According to r2SCAN, a neutral P vacancy (next to 4 Ga) in In2Ga3P3S3 (space group Pm) (33-atom cell) (remark: doubtful) has a net magnetic moment of the simulation cell (spin only) of 0.333 μB and a largest single-site spin moment (m_max) of 0.084 μB.